r²SCAN+rVV10 predicts that C<sub>26</sub>H<sub>30</sub>N<sub>8</sub>NiS<sub>4</sub> (P-1, triclinic) has an electron density-of-states effective mass of 19 m₀, an effective DOS N<sub>c</sub> (T = 300 K) of 2.1e+21 cm^-3, an E<sub>CB2</sub> − E<sub>CB1</sub> of 0.18 eV, a m*<sub>DOS</sub>,h of 15 m₀, a valence band effective density of states N<sub>v</sub> at 300 K of 1.4e+21 cm^-3 and a splitting of the top two valence bands of 0.80 eV.
r²SCAN+rVV10 gives RbLaTeBr<sub>2</sub> (Cmcm, orthorhombic) an electron density-of-states effective mass of 1.2 m₀, an effective DOS N<sub>c</sub> (T = 300 K) of 3.2e+19 cm^-3, an E<sub>CB2</sub> − E<sub>CB1</sub> of 1.55 eV, a m<sub>h</sub>* of 12 m₀, a m*<sub>DOS</sub>,h of 19 m₀ and a valence band effective density of states N<sub>v</sub> at 300 K of 2.1e+21 cm^-3.
r²SCAN predicts that pyrite-type RuS2 (Pa-3) has an electron density-of-states effective mass of 0.38 m₀, an effective DOS N<sub>c</sub> (T = 300 K) of 5.8e+18 cm^-3, an E<sub>CB2</sub> − E<sub>CB1</sub> of 1.77 eV, a m<sub>h</sub>* of 1.8 m₀, a m*<sub>DOS</sub>,h of 6.4 m₀ and a valence band effective density of states N<sub>v</sub> at 300 K of 4e+20 cm^-3.
r²SCAN+rVV10 predicts that CH<sub>6</sub>MnN<sub>10</sub> (P2<sub>1</sub>/c, monoclinic) has an electron density-of-states effective mass of 3.5 m₀, an effective DOS N<sub>c</sub> (T = 300 K) of 1.7e+20 cm^-3, a gap to the next-higher conduction band in the same spin channel of 0.00 eV, a m<sub>h</sub>* of 5.4 m₀, a m*<sub>DOS</sub>,h of 7.8 m₀ and a valence band effective density of states N<sub>v</sub> at 300 K of 5.5e+20 cm^-3.
r²SCAN gives Ba<sub>2</sub>SrCu<sub>3</sub>F<sub>14</sub> (C2/c, monoclinic) an electron density-of-states effective mass of 12 m₀, an effective DOS N<sub>c</sub> (T = 300 K) of 1.1e+21 cm^-3, a gap to the next-higher conduction band in the same spin channel of 0.00 eV, a m*<sub>DOS</sub>,h of 18 m₀, a valence band effective density of states N<sub>v</sub> at 300 K of 1.9e+21 cm^-3 and an energy separation to the next valence band of the same spin of 0.00 eV.
r²SCAN+rVV10 predicts that RaThP2 (R-3m) has an electron density-of-states effective mass of 0.81 m₀, an effective DOS N<sub>c</sub> (T = 300 K) of 1.8e+19 cm^-3, an E<sub>CB2</sub> − E<sub>CB1</sub> of 2.14 eV, a m<sub>h</sub>* of 0.66 m₀, a m*<sub>DOS</sub>,h of 2.0 m₀ and a valence band effective density of states N<sub>v</sub> at 300 K of 6.9e+19 cm^-3.
r²SCAN predicts that MnP4 (Cc) has an electron density-of-states effective mass of 6.7 m₀, an effective DOS N<sub>c</sub> (T = 300 K) of 4.3e+20 cm^-3, an E<sub>CB2</sub> − E<sub>CB1</sub> of 0.09 eV, a m<sub>h</sub>* of 1.5 m₀, a m*<sub>DOS</sub>,h of 1.7 m₀ and a valence band effective density of states N<sub>v</sub> at 300 K of 5.8e+19 cm^-3.
r²SCAN+U predicts that Mg<sub>3</sub>Ti<sub>4</sub>(PO<sub>4</sub>)<sub>6</sub> (P-1, triclinic) has an electron density-of-states effective mass of 8.2 m₀, an effective DOS N<sub>c</sub> (T = 300 K) of 5.9e+20 cm^-3, a gap to the next-higher conduction band in the same spin channel of 0.15 eV, an E<sub>CBM</sub>(opposite spin) − E<sub>CBM</sub> of 0.58 eV, a m<sub>h</sub>* of 46 m₀ and a m*<sub>DOS</sub>,h of 14 m₀.